DFT results

We ran HSE06 ΔSCF on r2SCAN+rVV10 geometries on a surface Zr atom (bonded to 6 O; 0.9 Å below the adsorbate-free surface's top heavy atom) beside reacted acetylacetone (enol) (split into C5H7O2 (on Zr) and H (on O)) on bare monoclinic ZrO2(001) (coverage 0.93 per nm²) (remark: its lab check passed, but had no case like this; the surface is metastable, as it has a lower form; other products may be lower; less sure for a transition metal in a compound) and found that its Zr 3d5/2 relative binding energy (substrate line set to zero) is -0.07 eV.